First-principles data

Q: What does transition-state theory on rev-vdW-DF2//r²SCAN+rVV10 give for methanethiol adsorbed on methylated a-SiO₂ (SiOCH model) with 2.8 Si-CH₃ and 1.4 OH per nm² (surface cell area 1.45 nm²) (remark: not checked against measurements; one patch of a glass that a learned potential made; the slab may have a lower form)?
A: The Arrhenius activation energy of molecular desorption at 250 °C is 0.43 eV, the log10 of the first-order rate constant for molecular desorption in s⁻¹ at 150 °C is 10.4, the log10 of the first-order rate constant for molecular desorption in s⁻¹ at 250 °C is 11.4, the log10 of the first-order rate constant for molecular desorption in s⁻¹ at 350 °C is 12.0 and the log10 of the first-order rate constant for molecular desorption in s⁻¹ at 450 °C is 12.5.

Q: What does transition-state theory on rev-vdW-DF2//r²SCAN+rVV10 give for MoO2Cl2 adsorbed on a full inhibitor layer of bis(dimethylamino)dimethylsilane (bound by SiMe2(NMe2)2 → SiC6H17N2* + ½ H2; 1.9 per nm²), less one molecule per cell, on clean Ru(0001) surface (surface cell area 1.57 nm²) (remark: not checked against measurements; with estimated vibrations)?
A: The Arrhenius activation energy of molecular desorption at 400 °C is 2.95 eV, the log10 of the first-order rate constant for molecular desorption in s⁻¹ at 250 °C is -11.0, the log10 of the first-order rate constant for molecular desorption in s⁻¹ at 400 °C is -4.7 and the log10 of the first-order rate constant for molecular desorption in s⁻¹ at 550 °C is -0.7.